crystal, symmetry, case, method, E_vac − EF [eV]
orthorhombic Ru3 W1 (0 1 1), "Pmm2, no. 25", "terminated by half a layer of Ru, with Ru and Ru beneath", DFT (r2SCAN), 4.52
hexagonal Ag1 Ho1 Sn1 (0001), "P6₃mc, no. 186", "terminated by half a layer of Ho, with Sn beneath", DFT (r2SCAN), 2.84
hexagonal In3 Pd1 Pt2 Sc3 (10-10), "P-62m, no. 189", "ScPdIn-terminated, with In beneath", DFT (r2SCAN), 4.08
tetragonal Ga2 La1 Rh2 (1 0 0), "P4/nmm, no. 129", "Ga2 La1 Rh2-terminated, with Ga2 La1 Rh2 beneath", DFT (r2SCAN), 3.84